First-principles data

At the PW91 level, OsCo [Pm-3m, no. 221] (in the FeCo lattice) shows a net spin moment of 0.59 μB per atom.